Crystal; Space group; Case; Functional; Remark; Result
InGaZnO4; P2/m; Co_Ga center, Ga and Zn ordered in rows, charge +1, spin 3/2, about Cs symmetry, nucleus: Ga with 5 O at 1.86 to 2.14 Å, 3.32 Å from the atom with the most spin, mean of 2 alike; hybrid DFT (HSE06); "the ground state is unsure; the isotropic part lacks core polarization"; "A_iso(⁶⁹Ga) 5.44 MHz; dipolar hyperfine coupling T(⁶⁹Ga) (A∥ = A_iso + 2T) 1.22 MHz"
Cl-covered Si(110); -; reaction GeCl2(g) + Cl* → GeCl3* (insertion in a surface bond) at a surface Si atom, 1.25 nm² cell; HSE06-D3(BJ)//r²SCAN+rVV10; "not checked against measurements; includes the strain of a crowded layer"; "adsorption energy before reaction (negative if bound) -0.50 eV; energy of reaction, from isolated reactants to product 0.21 eV"